Computed values

a shorted capacitor of tetragonal (P4mm) PbTiO3 (001) between Rh(001) electrodes, 16 cation planes thick, ending in TiO2 below and PbO above, fcc Rh strained to fit the film, abrupt single-domain model, polarized toward the top interface, at the interface that the polarization points away from / r2SCAN+rVV10 (remark: not checked against measurements) / O(film)–Rh(electrode) contacts per unit interface area: 13.3 per nm² / d_min(O_film–Rh_electrode): 2.01 Å / mean interfacial bond length between film O and electrode Rh: 2.01 Å / Ti(film)–Rh(electrode) contacts per unit interface area: 26.6 per nm² / d_min(Ti_film–Rh_electrode): 3.03 Å / mean interfacial bond length between film Ti and electrode Rh: 3.03 Å